Simulation summary

1. V7Ru5 (Cmmm, no. 65): r²SCAN dNN(V–V) 2.54 Å, nearest-neighbour bond length d(V–Ru) 2.56 Å
2. Rb4AcPa3O12 (Im-3m, no. 229): r²SCAN spontaneous magnetization 0.022 T, spin polarization at EF 7 %